Simulation summary

At the r2SCAN on r2SCAN+rVV10 geometries level, a surface Zr atom (bonded to 7 O, and to N of the adsorbate; 1.2 Å below the adsorbate-free surface's top heavy atom) beside the adsorbed product of the step O-H* + SiH2(NEt2)2 → O-SiH2(NEt2)* + HNEt2 on hydroxylated (-111) surface of monoclinic ZrO₂ with 4.5 bridging OH groups per nm² (adsorbed at a surface density of 0.75 × 10¹⁴ per cm²) (remark: the product may have lower forms) shows a ground-state Bader charge of Zr of 2.67 e and a Bader charge on core-ionised Zr, counting the hole's positive charge of 2.67 e.